DFT results

1. rutile GeO2 (P4_2/mnm, tetragonal), Zn substituting for Ge, charge +1, spin 3/2, about C2h symmetry, nucleus: O with 3 Ge at 1.88 to 1.90 Å, 4.8 Å from the atom with the most spin, mean of 2 alike: r2SCAN on HSE06 geometries e²qQ/h for ¹⁷O 7.69 MHz, local spin population from Voronoi analysis 0.022 electrons
2. cubic InP (F-43m, cubic), Mn substituting for In, charge -1, spin 5/2, about Td symmetry, nucleus: P with 1 Mn at 2.48 Å and 3 In at 2.54 Å, 2.48 Å from the atom with the most spin, mean of 4 alike: PBEsol on HSE06 geometries local spin population from Voronoi analysis 0.047 electrons
3. Si vacancy near the Si2N2O/Si(001) interface, depth 2.3 Å in Si (interface 1), site coordinated by 4 Si: DFT (r2SCAN) (remark: one site in one model; a nearby site is lower; a lower state of another sort isn't counted; includes a wider rearrangement of the stack; the same calculation in HSE06 missed its lab check) (+1/0) charge transition level above the Si VBM 0.38 eV
4. one Hf atom on free-standing monolayer 1H-MoTe2 with two Te vacancies, one in each face and as close as they can be, where it lands, in a periodic sheet of 61 atoms: r2SCAN+rVV10 E_HOMO − E_vac (atom side) -4.69 eV, lowest unoccupied molecular orbital (LUMO) energy with respect to the vacuum on the atom's side of the sheet -3.83 eV
5. α-Al2O3 (R-3c, rhombohedral), La–Si defect pair (La_Al–Si_Al), charge 0, spin 1/2, about C1 symmetry, nucleus: O with 1 Si at 1.71 Å, 2 Al at 1.83 to 1.93 Å and 1 La at 2.55 Å, 1.71 Å from the atom with the most spin: r2SCAN on HSE06 geometries (remark: this charge is never the stable one; in a test radical the isotropic part was over 25% off the all-electron value) ¹⁷O isotropic hyperfine coupling constant -120 MHz, anisotropic ¹⁷O hyperfine coupling constant b (A∥ = a + 2b) -12.2 MHz
6. F-terminated wurtzite ZnO(10-10) with 11.9 F/nm², ligand transfer F* + HfCl4 → Cl* + HfFCl3, which hands Cl to a top Zn atom (originally bonded to 4 F and 1 O), 1.34 nm² supercell: transition-state theory on HSE06-D3(BJ)//r2SCAN+rVV10 (remark: r2SCAN+rVV10 missed its lab check on barriers; a higher saddle may lie on the way; the products lie above the transition state; the saddle may be that of another motion; the surface is metastable, as it has a lower form) log10 of the rate constant (s⁻¹) from the adsorbed state at 150 °C 7.5, log10 of the rate constant (s⁻¹) from the adsorbed state at 250 °C 8.5, log10 of the rate constant (s⁻¹) from the adsorbed state at 350 °C 9.2
7. the aqueous cleavage of the Ga-O bond of GaCl2(H2O)-OGa(OH)2(H2O) (a cluster model of Ga2O3) by HF2⁻, 3 further explicit waters, etchant at 1 mol/L, a path on which the metal first binds the new group: PBE0-D3(BJ)/SMD//B3LYP-D4 (remark: this method missed its lab check; includes the metal's uptake of water; the metal may hold too few waters; forms with a further bridge, which can be much lower, were left out) free energy of the product complex with respect to the isolated reactants at 25 °C -17.5 kJ/mol
8. amorphous Al2O3 film on amorphous In3GaZn2O8, In vacancy with added H (charge -2; 2.3 Å into the amorphous In3GaZn2O8 from the interface; nearest its centre are H at 0.8 Å, O at 1.0 Å and Zn at 1.5 Å) in a stack: PBEsol on HSE06 geometries (remark: atoms' shifts narrowly missed their lab check; one small model of the interface; includes a wider rearrangement of the stack; atoms move off their sites) defect-induced initial-state O 1s CLS of a single atom at 1.0 Å from the centre of the defect 0.55 eV, defect-induced initial-state Zn 2p CLS of a single atom at 1.5 Å from the centre of the defect -0.42 eV, defect-induced initial-state O 1s CLS of a single atom at 1.8 Å from the centre of the defect -0.82 eV, defect-induced initial-state O 1s CLS of a single atom at 2.5 Å from the centre of the defect -0.60 eV, defect-induced initial-state O 1s CLS of a single atom at 2.7 Å from the centre of the defect -0.80 eV, defect-induced initial-state Zn 2p CLS of a single atom at 2.7 Å from the centre of the defect -0.48 eV
9. aqueous Si-Si bond cleavage of SiH(OH)-Si by water with NH3 assisting, ten-atom silicon cage capped with H, edge site, as on the (100) face (cluster model), 3 extra explicit H2O, [etchant] = 1 M, direct route, no adduct: ωB97M-V/C-PCM//B3LYP-D4 (remark: this method missed its lab check; the change with temperature is unreliable) base-10 logarithm of the per-bond Eyring rate in s⁻¹ at 80 °C and an etchant concentration of 1 mol L⁻¹ 3.3
10. wurtzite GaN (P63mc), Mg on Ga's site next to Mn on Ga's site, charge 0, spin 3/2, about Cs symmetry, nucleus: Mg with 4 N at 2.02 to 2.12 Å, part of the defect, 3.18 Å from the atom with the most spin: hybrid DFT (HSE06) (remark: the isotropic part lacks core polarization) isotropic part of the ²⁵Mg hyperfine tensor -0.80 MHz, axial component b of the ²⁵Mg hyperfine tensor (A∥ = A_iso + 2b) -0.15 MHz
11. free-standing pentagonal PdS2 ML with Co on one Pd site: dielectric-dependent range-separated hybrid r2SCAN (remark: a charge is only barely stable) lowest-energy charge state for a mid-gap Fermi level 0.00 e, highest accessible stable charge state q 1 e, minimum stable defect charge q_min -1 e
12. H diffusion along the coincidence interface of Rh(111) with N-terminated wurtzite AlN(000-1), commensurate 4:3 interface supercell, rotated 30°, AlN strained -0.1%/-0.1%: RPBE (remark: the same calculation in r2SCAN missed its lab check; an idealized interface) sum of migration energy along [-101] and any defect formation energy 0.37 eV, sum of migration energy along [1-21] and any defect formation energy 0.37 eV, minimum activation energy over directions, referenced to bulk diffusion 0.00 eV, Ea,gb(min) − Ea,bulk + ΔE_seg -0.13 eV
13. an extra Sn atom in phosphosilicate glass with one P to eight Si, charge +3, Fermi level at mid-gap, mean over cells' lowest sites: PBEsol on r2SCAN geometries (remark: not checked against measurements; the glass is a bond-switching model; charge or spin leaves the guest in some cells) insertion energy relative to bulk Sn 6.33 eV, E_sol (ref. free Sn atom) 2.76 eV
14. α-BeO, Ar in an interstitial position: DD-RSH-CAM (remark: the carriers may be the host's own; a lower state may be missing; this method missed its lab check) lowest stable charge state q -4 e
15. SiH(CH3)3(ads) → Si(CH3)3(ads) + H(ads) on Mo(110) at a F precoverage of 10.7 nm⁻², supercell area of 1.12 nm²: rev-vdW-DF2 (remark: this method missed its lab check on clean surfaces' barriers; the layer has a lower arrangement that the search missed; the layer rearranges into a higher form than its reference, and a lower one may exist; the clean surface's value is doubtful; it binds differently on the clean surface) transition-state energy relative to that on the clean surface, both referenced to the gas phase -0.68 eV
16. CoSi (P213), P trapped at a vacancy of Si, P next to 7 Co and 6 Si, including the vacancy's formation, P taken from P2 gas, removed Si referred to the pure element: PBEsol on rescaled r2SCAN geometries (remark: not checked against measurements) solution energy without ZPE correction -0.73 eV, solution energy E_sol with r²SCAN ZPE -0.70 eV